Calculated properties

According to r2SCAN, a neutral vacant O site (Va_O) in Cu7SrO12 (Im-3) (40-atom cell, from the pure elements) has a formation enthalpy of 0.93 eV.
At the PBEsol level, a neutral vacant Fr site (Va_Fr) in AgFr2F6 (Fm-3m) (36-atom cell, from the pure elements) shows a formation enthalpy of 5.26 eV.
At the HSE06 level, a neutral Se interstitial (Se_i) in Al2MgSe4 (I-4) (56-atom cell, from the pure elements) (remark: doubtful: it includes the strain energy of another functional's geometry) shows a formation enthalpy of 1.74 eV.
According to N12, a neutral vacant Bi site (Va_Bi) in BiInRbH (R3m) (32-atom cell, from the pure elements) (remark: doubtful: it includes the strain energy of another functional's geometry) has a formation enthalpy of 1.66 eV.
At the HSE06 level, a neutral Zn vacancy in LaSc2Zn (P4/mmm) (32-atom cell, from the pure elements) (remark: doubtful: it includes the strain energy of another functional's geometry) shows a formation enthalpy of 1.93 eV.
At the TM level, a neutral vacant Nb site (Va_Nb) (site 1 of 4) in RuNb15 (Pm-3m) (32-atom cell, Nb-rich) (remark: doubtful: it includes the strain energy of another functional's geometry) shows a formation enthalpy of 3.62 eV.
At the vdW-DF-C09 level, a neutral Sb vacancy in Cs2K2ZnSb2 (R-3m) (28-atom cell, from the pure elements) (remark: doubtful: it includes the strain energy of another functional's geometry) shows a formation enthalpy of 3.02 eV.
According to HSE06, a neutral Ga vacancy (9-fold site) in Hf3Co2Ga4 (P3) (27-atom cell, from the pure elements) (remark: doubtful: it includes the strain energy of another functional's geometry) has a formation enthalpy of 1.61 eV.
According to PBEsol, a neutral Ta vacancy (site 1 of 4) in Ta5MoN6 (P-6) (36-atom cell, from the pure elements) has a formation enthalpy of 3.14 eV.
At the r2SCAN level, a neutral vacant Cu site (Va_Cu) (next to 4 Ag and 8 Cu) in Cu6AgIr (P4/mmm) (32-atom cell, from the pure elements) shows a formation enthalpy of 0.78 eV.
At the HSE06 level, a neutral vacant Si site (Va_Si) (site 2 of 4) in Si2CGe (Pmc2_1) (32-atom cell, from the pure elements) (remark: doubtful: it includes the strain energy of another functional's geometry) shows a formation enthalpy of 2.08 eV.
According to PBEsol, a neutral vacant Y site (Va_Y) (next to 4 S and 2 Se) in AgYSSe (Cmm2) (32-atom cell, from the pure elements) has a formation enthalpy of 7.51 eV.